DFT results

Calculations on an In-for-Ru substitution (In<sub>Ru</sub>) in B2 AlRu [Pm-3m] (sublattice concentration 1/16) with PET-MAD-S 1.6 (machine-learned potential) yield a substitutional energy of 1.0 eV.
With PBEsol, we obtain for Pd3Se [Cmcm] a bulk modulus B<sub>0</sub> of 134 GPa.
Calculations on a Zn-for-Pd substitution (Zn<sub>Pd</sub>) in tetragonal La<sub>6</sub>PdRh<sub>4</sub> [I-42m] (sublattice concentration 1/4) with r²SCAN yield a density of electronic states g(E) within roughly 0.4 eV on either side of the Fermi level of 0.646 states/eV per atom.
With HSE06, we obtain for rhombohedral F<sub>5</sub>H<sub>3</sub>Lu<sub>8</sub>O<sub>8</sub> [R3m] a direction-averaged hole mass m<sub>h</sub> (harmonic mean) of 1.558 m₀ and an enthalpy of mixing ΔH<sub>mix</sub> from the R-3m end members LuOF and LuOH of 10.22 meV/atom.
Calculations on orthorhombic Br<sub>2</sub>CaClK [Cmcm] with PBEsol yield a V/N of 30 Å3/atom.
Calculations on BaSI [C2/m] with HSEsol+SOC yield a calculated minimum direct energy gap of 2.722 eV and a direction-averaged hole mass m<sub>h</sub> (harmonic mean) of 1.738 m₀.
Calculations on the (111) surface plane of cubic NiRh<sub>3</sub> [Pm-3m] (thickness t = 8.6 Å) with PBEsol (remark: doubtful) yield a magnetic moment per atom of 0.6 μ_B/atom.
With r²SCAN, we obtain for the (11-20) surface plane of trigonal AlCu<sub>3</sub> [P3m1] (thickness t = 4.0 Å) a density of electronic states g(E) within roughly 0.2 eV on either side of the Fermi level of 0.461 states/eV per atom.
With PBE0, we obtain for BaAu2GeTe4 [I222] (remark: doubtful) a calculated maximum gap around the Fermi energy of 1.038 eV.
With HISS, we obtain for the (100) surface of ScFeSi [I4/mmm] (5.8 Å film) (remark: doubtful) a work function φ of 4.1 eV.
Calculations on a neutral Hf-site vacancy (V<sub>Hf</sub>) in hexagonal Fe<sub>3</sub>Hf<sub>2</sub>Sn [P6<sub>3</sub>/mmc] (36-atom simulation cell) with PBEsol+DMFT yield a largest persistent d-electron local moment in the paramagnet of 1.287 μB and a largest instantaneous d-electron local moment of 2.131 μB.
Calculations on a neutral Ir-site vacancy (V<sub>Ir</sub>) in rhombohedral IrSr<sub>2</sub>Zn [R3m] (28-atom cell, μ<sub>i</sub> = μ<sub>i</sub>(pure element)) with r2SCAN+SOC (remark: doubtful: it includes the strain energy of another functional's geometry) yield a formation enthalpy of 0.8 eV.
With HSE06, we obtain for a neutral Al-site vacancy (V<sub>Al</sub>) (13-fold site) in tetragonal Al<sub>5</sub>Mn<sub>2</sub>Y [I4/mmm] (32-atom cell, μ<sub>i</sub> = μ<sub>i</sub>(pure element)) (remark: doubtful: it includes the strain energy of another functional's geometry) a formation enthalpy of 2.0 eV.
With HSE06, we obtain for the (110) surface of HC2N3 [Cmc21] (7.7 Å film) an EA of 3.0 eV.
With r²SCAN, we obtain for an indium-on-zinc substitution (InZn) in cubic UNi4Zn intermetallic [F-43m] (1 in 4) a density of electronic states g(E) within roughly 0.4 eV on either side of the Fermi level of 1.362 states/eV per atom.
With PBEsol, we obtain for a neutral F-site vacancy (V<sub>F</sub>) in rhombohedral AgF<sub>2</sub>H [R-3m] (32-atom simulation cell) (remark: doubtful: the moment doesn't fit the electron count, so bands are partly filled on this k-mesh) a net μ<sub>spin</sub> per cell of 0.556 μB and a largest local spin magnetic moment μ<sub>spin</sub> of 0.068 μB.
With MACE-MPA-0 (machine-learned potential), we obtain for tetragonal BH<sub>4</sub>K [P4<sub>2</sub>/nmc] a heat of formation of -0.5 eV/atom. In experiments on BH4K (Fm-3m), the formation enthalpy is -227.4 kJ/mol (298 K).
With HSE06, we obtain for the (100) surface plane of tetragonal Al<sub>2</sub>Au<sub>7</sub>Cu [I4/mmm] (thickness t = 4.1 Å) a calculated band gap of 0.0 eV.
With HSE06, we obtain for the (110) surface plane of tetragonal N<sub>5</sub>Sc<sub>4</sub>Ti [I4/mmm] (thickness t = 6.6 Å) a calculated band gap of 0.0 eV.
Calculations on an O-for-N substitution (O<sub>N</sub>) in triclinic AuBa<sub>8</sub>N<sub>2</sub> [P-1] (sublattice concentration 1/6) with AM05 yield a density of electronic states g(E) within roughly 0.4 eV on either side of the Fermi level of 0.606 states/eV per atom.
With PBEsol, we obtain for a thin (110)-oriented layer of Pt<sub>3</sub>VZn<sub>2</sub> (~8 Å slab cut parallel to the {110} planes of the tetragonal parent structure) a lattice parameter along the a axis of 3.911 angstrom, a b lattice parameter of 10.93 angstrom, an average nearest-neighbour interatomic distance of 2.598 angstrom and a thickness d from the bottommost to the topmost atom of 6.252 angstrom.
Calculations on triclinic NO<sub>9</sub>V<sub>4</sub> [P1] (middle impurity pair) with HSEsol yield a calculated gap between the highest occupied and lowest unoccupied levels of 1.518 eV.
Calculations on the (110) surface plane of monoclinic O<sub>8</sub>Sn<sub>3</sub>Sr<sub>2</sub> [C2/m] (thickness t = 5.6 Å) with r2SCAN+D3(BJ)-ATM (remark: doubtful: it includes the strain energy of another functional's geometry) yield a specific surface energy of 1.2 J m⁻².
Calculations on a Bi-for-Te substitution (Bi<sub>Te</sub>) in cubic Ag<sub>3</sub>Te<sub>4</sub>V [P-43m] (25% Bi doping) with vdW-DF3-opt2 yield a calculated maximum gap around the Fermi energy of 0.325 eV and a calculated gap between the highest occupied and lowest unoccupied levels of 0.000 eV.
Calculations on neutral antisite Nb on the Ti sublattice (Nb<sub>Ti</sub>) (site 4 of 5) in trigonal C<sub>2</sub>N<sub>4</sub>NbTi<sub>5</sub> [P3m1] (48-atom cell, μ<sub>i</sub> = μ<sub>i</sub>(pure element)) with r²SCAN yield a formation enthalpy of 1.5 eV.
With r²SCAN, we obtain for tetragonal IrNi<sub>2</sub>PdSi<sub>2</sub> [P4mm] a lattice parameter along the a axis of 3.497 angstrom and a c-axis lattice parameter of 6.053 angstrom.
With r²SCAN, we obtain for a substitutional B atom (B<sub>Si</sub>) (site 7 of 7) in orthorhombic Si [P222<sub>1</sub>] (sublattice concentration 1/36) a substitutional energy of 1.2 eV.
With PET-MAD-S 1.6 (machine-learned potential), we obtain for orthorhombic Ni<sub>7</sub>PdSb<sub>4</sub>Zr<sub>4</sub> [Cmc2<sub>1</sub>] (two widely spaced dopants) a pair interaction energy (negative = attractive) of -0.045 eV.
Calculations on a neutral Cr-site vacancy (V<sub>Cr</sub>) in cubic Cr<sub>4</sub>Se<sub>8</sub>Sn [F-43m] (26-atom simulation cell) with HSE06 yield a density of electronic states g(E) within roughly 0.4 eV on either side of the Fermi level of 0.107 states/eV per atom, a spin polarization near the Fermi level of 71.54 %, a net μ<sub>spin</sub> per cell of 17.93 μB and a largest local spin magnetic moment μ<sub>spin</sub> of 3.104 μB.
Calculations on a neutral O-site vacancy (V<sub>O</sub>) (site 3 of 4) in orthorhombic ordered Hf<sub>0.5</sub>Ti<sub>0.5</sub>WO<sub>4</sub> [Cmm2] (24-atom simulation cell) with r²SCAN yield an average nearest-neighbor outward relaxation at the defect site of -0.111 angstrom and a largest host-atom relaxation distance of 0.364 angstrom.
With PBEsol, we obtain for a Ti-for-Mo substitution (Ti<sub>Mo</sub>) in rhombohedral CoMo<sub>2</sub>RuTa<sub>4</sub> [R-3m] (sublattice concentration 1/8) a density of electronic states g(E) within roughly 0.4 eV on either side of the Fermi level of 0.602 states/eV per atom, a spin polarization near the Fermi level of 19.58 %, a net μ<sub>spin</sub> per cell of 3.976 μB and a largest local spin magnetic moment μ<sub>spin</sub> of 0.956 μB.
Calculations on Au substituting for Zn in Pt9CuZn2 [P4/mmm] (25% Au) with vdW-DF2 yield a density of electronic states g(E) within roughly 0.4 eV on either side of the Fermi level of 0.828 states/eV per atom.